Simulation summary

Mg2Sc6FeCo3 (space group I4mm) / PBEsol / ΔH_mix relative to MgSc3Co2 (P4/mmm) and MgSc3Fe2 (P4/mmm) -8.103 meV atom⁻¹ / Poisson's ratio (Voigt–Reuss–Hill average) 0.280 / longitudinal wave velocity of the polycrystalline aggregate 5.464 km/s / shear sound speed (polycrystalline) 3.022 km/s / Debye temperature Θ_D from the average sound velocity 387.5 K